Simulation summary

According to r2SCAN, Tl substituting for Au at the Σ7 (321)[-111] symmetric tilt grain boundary in fcc Au (0.32 nm² of boundary per Tl atom, tensile test along the boundary normal at T = 0 K, in-plane lattice constants held fixed, 44-site bicrystal, shortest in-plane dimension 5.1 Å, boundary separation 12 Å, zero strain at the length of the solute-free bicrystal) has a distance between the Au-Au neighbours that the load stretches most (at 0% strain) of 2.88 Å and a max. cavity radius r_max (to nearest nucleus, ε = 0%) of 2.3 Å.